Ba3InO (Pm-3m) was studied in LDA (remark: without LO-TO splitting), where its maximum zone-center phonon frequency (no LO-TO splitting) equals 169 cm⁻¹.